Calculated properties

r2SCAN, quasi-harmonic to first order predicts that CaRh5As2 (Immm) has a mean linear thermal expansion coefficient at 300 K from r2SCAN of 11.2 ppm/°C, a mean linear CTE (300–1000 K, r2SCAN) of 11.6 ppm/°C, a thermodynamic Gruneisen parameter γth at T = 300 K from the r2SCAN meta-GGA of 2.18 and a r2SCAN thermal pressure coefficient at 300 K of 5.29 MPa/K.

r2SCAN, quasi-harmonic to first order predicts that barium tetragermanate-type BaSi4O9 (P321) has a mean linear thermal expansion coefficient at 300 K from r2SCAN of 4.6 ppm/°C, a mean linear CTE (300–1000 K, r2SCAN) of 6.0 ppm/°C, a thermodynamic Gruneisen parameter γth at T = 300 K from the r2SCAN meta-GGA of 0.76 and a r2SCAN thermal pressure coefficient at 300 K of 1.65 MPa/K.

r2SCAN, quasi-harmonic to first order gives Ni6Al2B (Fm-3m) a mean linear thermal expansion coefficient at 300 K from r2SCAN of 9.9 ppm/°C, a mean linear CTE (300–1000 K, r2SCAN) of 11.0 ppm/°C, a thermodynamic Gruneisen parameter γth at T = 300 K from the r2SCAN meta-GGA of 1.77 and a r2SCAN thermal pressure coefficient at 300 K of 5.95 MPa/K.

r2SCAN, quasi-harmonic to first order predicts that Nb5Si3B (P6_3/mcm) has a mean linear thermal expansion coefficient at 300 K from r2SCAN of 6.4 ppm/°C, a mean linear CTE (300–1000 K, r2SCAN) of 7.2 ppm/°C, a thermodynamic Gruneisen parameter γth at T = 300 K from the r2SCAN meta-GGA of 1.66 and a r2SCAN thermal pressure coefficient at 300 K of 4.00 MPa/K.

r2SCAN, quasi-harmonic to first order gives Sc5Co4Ag (P4/mmm) a mean linear thermal expansion coefficient at 300 K from r2SCAN of 11.4 ppm/°C, a mean linear CTE (300–1000 K, r2SCAN) of 12.0 ppm/°C, a thermodynamic Gruneisen parameter γth at T = 300 K from the r2SCAN meta-GGA of 1.34 and a r2SCAN thermal pressure coefficient at 300 K of 3.17 MPa/K.

r2SCAN, quasi-harmonic to first order gives Cr4SiSe8 (F-43m) a mean linear thermal expansion coefficient at 300 K from r2SCAN of 10.5 ppm/°C, a mean linear CTE (300–1000 K, r2SCAN) of 11.1 ppm/°C, a thermodynamic Gruneisen parameter γth at T = 300 K from the r2SCAN meta-GGA of 0.985 and a r2SCAN thermal pressure coefficient at 300 K of 1.73 MPa/K.

r2SCAN, quasi-harmonic to first order predicts that Fe2VAl (Fm-3m) has a mean linear thermal expansion coefficient at 300 K from r2SCAN of 6.6 ppm/°C, a mean linear CTE (300–1000 K, r2SCAN) of 7.4 ppm/°C, a thermodynamic Gruneisen parameter γth at T = 300 K from the r2SCAN meta-GGA of 1.51 and a r2SCAN thermal pressure coefficient at 300 K of 4.66 MPa/K.

r2SCAN, quasi-harmonic to first order predicts that MgNiP (Pnma) has a mean linear thermal expansion coefficient at 300 K from r2SCAN of 15.3 ppm/°C, a mean linear CTE (300–1000 K, r2SCAN) of 16.6 ppm/°C, a thermodynamic Gruneisen parameter γth at T = 300 K from the r2SCAN meta-GGA of 2.03 and a r2SCAN thermal pressure coefficient at 300 K of 5.66 MPa/K.

r2SCAN, quasi-harmonic to first order predicts that Ta5N6 (P6_3/mcm) has a mean linear thermal expansion coefficient at 300 K from r2SCAN of 5.6 ppm/°C, a mean linear CTE (300–1000 K, r2SCAN) of 6.77 ppm/°C, a thermodynamic Gruneisen parameter γth at T = 300 K from the r2SCAN meta-GGA of 1.83 and a r2SCAN thermal pressure coefficient at 300 K of 5.11 MPa/K.

r2SCAN, quasi-harmonic to first order gives spinel Mg2GeO4 a mean linear thermal expansion coefficient at 300 K from r2SCAN of 6.8 ppm/°C, a mean linear CTE (300–1000 K, r2SCAN) of 8.8 ppm/°C, a thermodynamic Gruneisen parameter γth at T = 300 K from the r2SCAN meta-GGA of 1.20 and a r2SCAN thermal pressure coefficient at 300 K of 3.49 MPa/K.

r2SCAN, quasi-harmonic to first order gives Sc3Ni4Ge2Si2 (Immm) a mean linear thermal expansion coefficient at 300 K from r2SCAN of 10.8 ppm/°C, a mean linear CTE (300–1000 K, r2SCAN) of 11.7 ppm/°C, a thermodynamic Gruneisen parameter γth at T = 300 K from the r2SCAN meta-GGA of 1.76 and a r2SCAN thermal pressure coefficient at 300 K of 4.58 MPa/K.

r2SCAN, quasi-harmonic to first order gives Hf2ZrSi2 (P4/mbm) a mean linear thermal expansion coefficient at 300 K from r2SCAN of 7.2 ppm/°C, a mean linear CTE (300–1000 K, r2SCAN) of 7.8 ppm/°C, a thermodynamic Gruneisen parameter γth at T = 300 K from the r2SCAN meta-GGA of 1.46 and a r2SCAN thermal pressure coefficient at 300 K of 3.06 MPa/K.